nickel monosilicide (NiSi) in Pnma, additional atom of iron, on a Ni site, having kicked out the Ni atom / DFT (r2SCAN) / Bader charge on Fe -0.18 e / local magnetic moment on Fe 1.26 Bohr magnetons / relaxation volume ΔV_rel 13.1 Å^3 / nearest Fe–Si separation 2.29 Å / nearest Fe–Ni separation 2.47 Å